CdCN₂ (No. 119)
functional: r2SCAN-L
theoretical direct band gap: 3.107 eV

LaZnPO (R-3m)
functional: LDA
theoretical direct band gap: 1.138 eV
experimental value: LaZnPO (P4/nmm): band gap 1.5 eV (approximate)